{"formula": "As7B3Ga4", "sg": "R3, no. 146", "xc": "MACE-MPA-0 (machine-learned potential)", "elastic stiffness constant C44 [GPa]": 35.64, "Poisson's ratio (Voigt–Reuss–Hill average)": 0.280, "theoretical Vickers hardness (Hv, empirical model) [GPa]": 5.952, "longitudinal sound velocity vl (polycrystalline) [km s⁻¹]": 4.977, "shear sound speed (polycrystalline) [km s⁻¹]": 2.750, "θD from the mean sound velocity [K]": 341.8}
{"formula": "CuPtSn6", "sg": "R-3, no. 148", "case": "on the lattice of PtAgSn6", "xc": "PET-OMAD-S (machine-learned potential)", "elastic stiffness constant C44 [GPa]": 10.19, "Poisson's ratio (Voigt–Reuss–Hill average)": 0.430, "longitudinal sound velocity vl (polycrystalline) [km s⁻¹]": 2.717, "shear sound speed (polycrystalline) [km s⁻¹]": 0.949, "θD from the mean sound velocity [K]": 110.7}